DFT results

| Crystal | Space group | Case | Functional | Result |
|---|---|---|---|---|
| In<sub>6</sub>NP<sub>4</sub>As | R3, no. 146 | substitutional Si impurity at the P site (SiP) (site 2 of 2), substituted fraction x = 1/8 | GGA-PBEsol | calculated HOMO-LUMO gap 0.000 eV |
| SrMgZn | P4/nmm, no. 129 | - | MACE-MPA-0 (machine-learned potential) | elastic stiffness c44 20.38 GPa; Hill-averaged Poisson ratio 0.279; v<sub>L</sub> (polycrystal) 3.585 km/s; speed of sound (shear waves, polycrystal) 1.983 km/s; Debye temperature from elastic constants 216.2 K |
| Ta4CuGa | P4/mcc | - | GGA-PBEsol | near-Fermi-level density of states (DOS, window half-width ≈ 0.4 eV) 0.729 states/eV per atom |
| ordered Ta<sub>0.8</sub>Nb<sub>0.2</sub>Mo(1 0 1) surface | P4/mmm, no. 123 | film thickness 9.4 Å | GGA-PBEsol | calculated E<sub>gap</sub> 0.00 eV |